First-principles data

At the HSE06 hybrid DFT level, an added F atom (bonded to 2 Ga at 1.92 to 1.94 Å with an angle of 141°; 2.2 Å into the GaN from the interface at the Ga face (0001) of GaN) at an N vacancy with added F (charge 0; 2.2 Å into the GaN from the interface at the Ga face (0001) of GaN) in a stack of commensurately strained Al$_{0.25}$Ga$_{0.75}$N on (0001) GaN (remark: one small model of the interface; the alloy is an ordered stand-in) shows a ground-state IAO charge of F of -0.45 e.